Crystal & Space group & Case & Functional & Result \\
\hline
scheelite ScVO4 & - & (112) surface plane, top layer O, then 2 O & r²SCAN & outward shift δz of outer O atoms with respect to mid-slab -0.07 Å \\
LaCuSb2 & P4/nmm & (101) surface, ending in Sb over CuSb & r²SCAN+rVV10 & outward shift δz of outer Sb atoms with respect to mid-slab -0.03 Å \\
NdSeF & No. 129 & (111) surface plane, top layer Nd, then Se & r²SCAN & outward shift δz of outer Nd atoms with respect to mid-slab -0.37 Å \\
Sc6Mg2N & No. 225 & (111) surface plane, top layer Sc3Mg, then N & r²SCAN & outward shift δz of outer Sc atoms with respect to mid-slab 0.03 Å; outward shift δz of outer Mg atoms with respect to mid-slab -0.02 Å \\
Chevrel-phase Mo3Se4 & - & (10-11) surface plane, top layer Se, then Se and Mo & r²SCAN & outward shift δz of outer Se atoms with respect to mid-slab 0.00 Å \\
A15 Nb3Te & - & (110) surface plane, top layer half a plane of Te, then Nb & r²SCAN & outward shift δz of outer Te atoms with respect to mid-slab 0.00 Å \\
V4O9 & No. 62 & (100) surface plane, top layer O, then V, O and O & r²SCAN & outward shift δz of outer O atoms with respect to mid-slab 0.31 Å \\
La2Se2S & Cmc21 & (100) surface, ending in La2Se2S over La2Se2S & r²SCAN+rVV10 & outward shift δz of outer S atoms with respect to mid-slab 0.55 Å \\